Pd₆Pt₃AlLi₂ in C2/m by HISS -> calculated band gap 0.00 eV